DFT results

- hexagonal SrAgCu [No. 187], (11-20) slab, t$_{film}$ = 13.4 Å: mBEEF work function φ 3.19 eV
- PdNi3 [R-3m]: SOGGA calculated bandgap 0.00 eV
- MnFe2Ge [I4/mmm]: DFT-PBEsol density of states N(E) averaged over approximately E$_{F}$ ± 0.4 eV 0.852 states/eV per atom, spin polarisation near the Fermi level 79.04 %, isotropic shear modulus μ (Hill approximation) 62.95 GPa, VRH Young's modulus 173.9 GPa, max. atomic spin moment m$_{s}$ 2.521 μB, Hill-averaged Poisson ratio 0.381
- orthorhombic BaSr$_{2}$RhO$_{5}$ [No. 71], In substitutional on Rh (In$_{\mathrm{Rh}}$), 1 in every 4 substituted: DFT-HSE06 (remark: doubtful: it includes the strain energy of another functional's geometry) energy of substitution -0.70 eV
- tetragonal Si$_{2}$C [No. 119], neutral Si vacancy (V$_{\mathrm{Si}}$) (next to 2 C), 54 atoms per supercell: DFT-r2SCAN maximum displacement of a host atom from its unrelaxed position 0.494 angstrom
- monoclinic Sc$_{6}$Se$_{5}$ [No. 12], (010) slab, t$_{film}$ = 11.3 Å: DFT-PBEsol work function φ 3.47 eV
- orthorhombic Pd$_{3}$Te$_{2}$ [No. 72]: PET-OMat-S (machine-learned potential) average volume per atom 20.3 Å^3/atom
- tetragonal BaNiRuGe$_{2}$ [No. 119], Fe substitutional on Ru (Fe$_{\mathrm{Ru}}$), 1 in every 5 substituted: MACE-MPA-0 (machine-learned potential) energy of substitution 0.65 eV